Calculated properties

Compound  Space group  Method  Remark  Incompressibility [GPa]
irarsite (IrAsS)  P213  DFT-PBEsol  -  190
trigonal ZrHf2S6  P-31m  rev-vdW-DF2  -  38
tetragonal LaRhGa4Ge2  P4/mmm  DFT-PBEsol  -  94
monoclinic InGaAl2Se6  Cm  PET-OMAD-S+D3(BJ) (machine-learned potential)  -  43
monoclinic V9Ir  C2/m  MACE-MPA-0 (machine-learned potential)  -  208
cubic Mg3CdTe4  Pm-3m  PET-OMat-S (machine-learned potential)  -  45
rhombohedral UNi4Pt  R3m  MACE-MPA-0 (machine-learned potential)  -  175
cubic Nb6TeSe  Pm-3  DFT-r2SCAN  -  171
orthorhombic Cd5S3Te2  Imm2  Stillinger-Weber (force field)  -  52
orthorhombic ScCo2Zn  Cmcm  DFT-r2SCAN  doubtful: it relaxed to a cell whose proportions differ from the given one's by over 8%  108
InAlPSb  P3m1  PET-MAD-S 1.6 (machine-learned potential)  -  57
hexagonal FeZn2Al3Ga3  P-62m  PET-OMat-S (machine-learned potential)  -  75
cubic Cs2KCrBr6  Fm-3m  DFT-PBEsol  -  17
triclinic Co2Rh4Ni5  P-1  MACE-MPA-0 (machine-learned potential)  -  225
orthorhombic Sc4BiTe3  Cmmm  DFT-HSE06  -  69
trigonal RuRh4Pt7  P-3m1  PET-OMAD-S (machine-learned potential)  -  274